First-principles data

With r²SCAN, we obtain for Mg-doped tetragonal (P42/nmc) ZrO₂ with Mg on 3.12% of cation sites and compensating vacancies on 1.56% of O sites (epitaxial constraint: polar phase (001), biaxial strain 0%, orientation of lowest energy for this phase, 1 SQS, Zr₃₁MgO₆₃) (remark: the same calculation in r2SCAN+rVV10 missed its lab check) an energy relative to the polar Pca21 film of 25.7 meV per formula unit.

With LDA, we obtain for antipolar orthorhombic (Pbca) ZrO2 with Al on 6.25% of the cation sites and compensating vacancies on 1.56% of the O sites (clamped to the polar phase's (001) plane at +2% biaxial strain, in its own lowest orientation, one quasi-random Zr30Al2O63 cell) (remark: not checked against measurements; the polar phase is strongly distorted) an energy relative to the polar Pca21 film of -0.6 meV per formula unit.

With r²SCAN, we obtain for La-doped monoclinic Hf₀.₅Zr₀.₅O₂ (P21/c) with La on 6.25% of cation sites and charge-compensating vacancies on 1.56% of O sites (epitaxial constraint: polar phase (111), biaxial strain 0%, orientation of lowest energy for this phase, 1 SQS, Hf₁₅Zr₁₅La₂O₆₃) (remark: not checked against measurements; the monoclinic phase is strongly distorted) an energy relative to the polar Pca21 film of 65.1 meV per formula unit.

Calculations on Ti-substituted ZrO₂ (monoclinic, P21/c) with a Ti cation fraction of 6.25% (epitaxial constraint: polar phase (111), biaxial strain -1%, orientation of lowest energy for this phase, 1 SQS, Zr₃₀Ti₂O₆₄) with LDA (remark: not checked against measurements; the monoclinic phase is strongly distorted) yield an energy relative to the polar Pca21 film of 27.4 meV per formula unit.

Calculations on tetragonal (P42/nmc) Hf0.5Zr0.5O2 with Ti on 6.25% of the cation sites (clamped to the polar phase's (111) plane at -3% biaxial strain, in its own lowest orientation, one quasi-random Hf15Zr15Ti2O64 cell) with LDA (remark: the same calculation in r2SCAN+rVV10 missed its lab check; the tetragonal cell is distorted, and is tetragonal only on average) yield an energy relative to the polar Pca21 film of -32.8 meV per formula unit.

With HSE06 on r²SCAN+rVV10 geometries, we obtain for Ca-substituted Pbca HfO₂ (antipolar orthorhombic), Ca/(all cations) = 3.12%, compensating O vacancy site fraction = 1.56% (epitaxial constraint: polar phase (111), biaxial strain 0%, orientation of lowest energy for this phase, 1 SQS, Hf₃₁CaO₆₃) (remark: not checked against measurements) an energy relative to the polar Pca21 film of -12.6 meV per formula unit.

With PBEsol, we obtain for monoclinic (P21/c) Hf0.5Zr0.5O2 with Gd on 6.25% of the cation sites and compensating vacancies on 1.56% of the O sites (clamped to the polar phase's (001) plane at +3% biaxial strain, in its own lowest orientation, one quasi-random Hf15Zr15Gd2O63 cell) (remark: not checked against measurements) an energy relative to the polar Pca21 film of -105.7 meV per formula unit.

With r²SCAN, we obtain for Mg-doped monoclinic HfO₂ (P21/c) with Mg on 3.12% of cation sites and charge-compensating vacancies on 1.56% of O sites (epitaxial constraint: polar phase (001), biaxial strain -1%, orientation of lowest energy for this phase, 1 SQS, Hf₃₁MgO₆₃) (remark: not checked against measurements) an energy relative to the polar Pca21 film of -50.5 meV per formula unit.

Calculations on tetragonal HfO₂:Si (P42/nmc, Si at 6.25% of cations) (epitaxial constraint: polar phase (111), biaxial strain -1%, orientation of lowest energy for this phase, 1 SQS, Hf₃₀Si₂O₆₄) with HSE06 on r²SCAN+rVV10 geometries (remark: the same calculation in r2SCAN+rVV10 missed its lab check; the tetragonal cell is distorted, and is tetragonal only on average) yield an energy relative to the polar Pca21 film of -37.6 meV per formula unit.

Calculations on Ca-doped monoclinic ZrO₂ (P21/c) with Ca on 3.12% of cation sites and charge-compensating vacancies on 1.56% of O sites (epitaxial constraint: polar phase (001), biaxial strain -3%, orientation of lowest energy for this phase, 1 SQS, Zr₃₁CaO₆₃) with LDA (remark: not checked against measurements) yield an energy relative to the polar Pca21 film of -17.5 meV per formula unit.

With r²SCAN+rVV10, we obtain for Ca-doped tetragonal (P42/nmc) Hf₀.₅Zr₀.₅O₂ with Ca on 3.12% of cation sites and compensating vacancies on 1.56% of O sites (epitaxial constraint: polar phase (001), biaxial strain -3%, orientation of lowest energy for this phase, 1 SQS, Zr₁₆Hf₁₅CaO₆₃) (remark: this method missed its lab check) an energy relative to the polar Pca21 film of 4.1 meV per formula unit.

Calculations on Pca2₁ Hf₀.₅Zr₀.₅O₂ with 6.25% Y on cation sites, compensated by vacancies on 1.56% of O sites (epitaxial constraint: polar phase (111), biaxial strain +3%, orientation of lowest energy for this phase, 1 SQS, Hf₁₅Zr₁₅Y₂O₆₃) with HSE06 on r²SCAN+rVV10 geometries (remark: not checked against measurements) yield an energy relative to the polar Pca21 film of 0.0 meV per formula unit.

Calculations on monoclinic (P21/c) Hf0.5Zr0.5O2 with Al on 6.25% of the cation sites and compensating vacancies on 1.56% of the O sites (clamped to the polar phase's (001) plane at +2% biaxial strain, in its own lowest orientation, one quasi-random Hf15Zr15Al2O63 cell) with PBEsol (remark: not checked against measurements) yield an energy relative to the polar Pca21 film of -79.2 meV per formula unit.

Calculations on Pca2₁ HfO₂ with 3.12% Ba on cation sites, compensated by vacancies on 1.56% of O sites (epitaxial constraint: polar phase (111), biaxial strain +3%, orientation of lowest energy for this phase, 1 SQS, Hf₃₁BaO₆₃) with r²SCAN+rVV10 (remark: not checked against measurements) yield an energy relative to the polar Pca21 film of 0.0 meV per formula unit.

With HSE06 on r²SCAN+rVV10 geometries, we obtain for Mg-doped tetragonal (P42/nmc) Hf₀.₅Zr₀.₅O₂ with Mg on 3.12% of cation sites and compensating vacancies on 1.56% of O sites (epitaxial constraint: polar phase (111), biaxial strain -3%, orientation of lowest energy for this phase, 1 SQS, Zr₁₆Hf₁₅MgO₆₃) (remark: the same calculation in r2SCAN+rVV10 missed its lab check; the tetragonal cell is distorted, and is tetragonal only on average) an energy relative to the polar Pca21 film of -34.7 meV per formula unit.

With RPA@r²SCAN on r²SCAN+rVV10 geometries, we obtain for polar orthorhombic (Pca21) HfO2 (clamped to the polar phase's (001) plane at -1% biaxial strain, in its own lowest orientation) (remark: not checked against measurements) an energy relative to the polar Pca21 film of 0.0 meV per formula unit.

With HSE06 on r²SCAN+rVV10 geometries, we obtain for Hf₀.₅Zr₀.₅O₂ in the antipolar orthorhombic phase, space group Pbca (No. 61) (epitaxial constraint: polar phase (001), biaxial strain +1%, orientation of lowest energy for this phase, 1 SQS, Hf₁₆Zr₁₆O₆₄) (remark: not checked against measurements) an energy relative to the polar Pca21 film of -10.7 meV per formula unit.

With LDA, we obtain for Ba-doped tetragonal (P42/nmc) ZrO₂ with Ba on 3.12% of cation sites and compensating vacancies on 1.56% of O sites (epitaxial constraint: polar phase (111), biaxial strain +2%, orientation of lowest energy for this phase, 1 SQS, Zr₃₁BaO₆₃) (remark: the same calculation in r2SCAN+rVV10 missed its lab check; the tetragonal cell is distorted, and is tetragonal only on average) an energy relative to the polar Pca21 film of -2.2 meV per formula unit.

With PBEsol, we obtain for monoclinic (P21/c) ZrO2 with Gd on 6.25% of the cation sites and compensating vacancies on 1.56% of the O sites (clamped to the polar phase's (001) plane at +1% biaxial strain, in its own lowest orientation, one quasi-random Zr30Gd2O63 cell) (remark: not checked against measurements) an energy relative to the polar Pca21 film of -40.0 meV per formula unit.

With r²SCAN, we obtain for cerium-doped HfO₂, orthorhombic, space group Pbcn (No. 60), 6.25% cation-site doping (epitaxial constraint: polar phase (001), biaxial strain -3%, orientation of lowest energy for this phase, 1 SQS, Hf₃₀Ce₂O₆₄) (remark: not checked against measurements) an energy relative to the polar Pca21 film of -44.4 meV per formula unit.

Calculations on Y-doped monoclinic ZrO₂ (P21/c) with Y on 6.25% of cation sites and charge-compensating vacancies on 1.56% of O sites (epitaxial constraint: polar phase (001), biaxial strain 0%, orientation of lowest energy for this phase, 1 SQS, Zr₃₀Y₂O₆₃) with HSE06 on r²SCAN+rVV10 geometries (remark: not checked against measurements) yield an energy relative to the polar Pca21 film of -43.9 meV per formula unit.

With PBEsol, we obtain for Al-substituted Pbca HfO₂ (antipolar orthorhombic), Al/(all cations) = 6.25%, compensating O vacancy site fraction = 1.56% (epitaxial constraint: polar phase (001), biaxial strain +1%, orientation of lowest energy for this phase, 1 SQS, Hf₃₀Al₂O₆₃) (remark: not checked against measurements) an energy relative to the polar Pca21 film of 1.1 meV per formula unit.

With PBEsol, we obtain for ZrO₂ in the antipolar orthorhombic phase, space group Pbca (No. 61) (film constrained in plane to the (111) net of the polar phase, biaxially strained by +3%, in its own energetically favored orientation) (remark: not checked against measurements) an energy relative to the polar Pca21 film of 7.1 meV per formula unit.

Calculations on Ce-substituted ZrO₂ (monoclinic, P21/c) with a Ce cation fraction of 6.25% (epitaxial constraint: polar phase (001), biaxial strain -1%, orientation of lowest energy for this phase, 1 SQS, Zr₃₀Ce₂O₆₄) with r²SCAN (remark: not checked against measurements) yield an energy relative to the polar Pca21 film of -27.4 meV per formula unit.

Calculations on titanium-doped HfO₂, orthorhombic, space group Pbcn (No. 60), 6.25% cation-site doping (epitaxial constraint: polar phase (001), biaxial strain -1%, orientation of lowest energy for this phase, 1 SQS, Hf₃₀Ti₂O₆₄) with r²SCAN (remark: not checked against measurements) yield an energy relative to the polar Pca21 film of -3.0 meV per formula unit.

With r²SCAN+rVV10, we obtain for polar orthorhombic (Pca21) Hf0.5Zr0.5O2 with Sc on 6.25% of the cation sites and compensating vacancies on 1.56% of the O sites (clamped to the polar phase's (001) plane at +2% biaxial strain, in its own lowest orientation, one quasi-random Hf15Zr15Sc2O63 cell) (remark: not checked against measurements) an energy relative to the polar Pca21 film of -14.6 meV per formula unit.

With r²SCAN+rVV10, we obtain for Sr-substituted Pbca HfO₂ (antipolar orthorhombic), Sr/(all cations) = 3.12%, compensating O vacancy site fraction = 1.56% (epitaxial constraint: polar phase (001), biaxial strain +1%, orientation of lowest energy for this phase, 1 SQS, Hf₃₁SrO₆₃) (remark: not checked against measurements) an energy relative to the polar Pca21 film of -24.3 meV per formula unit.

Calculations on Y,Nb co-doped antipolar orthorhombic Pbca ZrO₂ with 6.25% Y and 6.25% Nb on the cation sites (epitaxial constraint: polar phase (001), biaxial strain -2%, orientation of lowest energy for this phase, 1 SQS, Zr₂₈Y₂Nb₂O₆₄) with r²SCAN+rVV10 (remark: not checked against measurements) yield an energy relative to the polar Pca21 film of -41.3 meV per formula unit.

With HSE06 on r²SCAN+rVV10 geometries, we obtain for tetragonal ZrO₂:Ge (P42/nmc, Ge at 6.25% of cations) (epitaxial constraint: polar phase (001), biaxial strain +2%, orientation of lowest energy for this phase, 1 SQS, Zr₃₀Ge₂O₆₄) (remark: the same calculation in r2SCAN+rVV10 missed its lab check; the tetragonal cell is distorted, and is tetragonal only on average) an energy relative to the polar Pca21 film of -22.8 meV per formula unit.

With PBEsol, we obtain for Pca2₁ Hf₀.₅Zr₀.₅O₂ with 6.25% Ce on the cation sites (epitaxial constraint: polar phase (001), biaxial strain 0%, orientation of lowest energy for this phase, 1 SQS, Hf₁₅Zr₁₅Ce₂O₆₄) (remark: not checked against measurements) an energy relative to the polar Pca21 film of 0.0 meV per formula unit.

With r²SCAN+rVV10, we obtain for Sc-substituted Pbca ZrO₂ (antipolar orthorhombic), Sc/(all cations) = 6.25%, compensating O vacancy site fraction = 1.56% (epitaxial constraint: polar phase (001), biaxial strain +2%, orientation of lowest energy for this phase, 1 SQS, Zr₃₀Sc₂O₆₃) (remark: not checked against measurements) an energy relative to the polar Pca21 film of -19.4 meV per formula unit.

Calculations on tetragonal Hf₀.₅Zr₀.₅O₂:Ge (P42/nmc, Ge at 6.25% of cations) (epitaxial constraint: polar phase (111), biaxial strain +1%, orientation of lowest energy for this phase, 1 SQS, Hf₁₅Zr₁₅Ge₂O₆₄) with HSE06 on r²SCAN+rVV10 geometries (remark: the same calculation in r2SCAN+rVV10 missed its lab check; the tetragonal cell is distorted, and is tetragonal only on average) yield an energy relative to the polar Pca21 film of 1.0 meV per formula unit.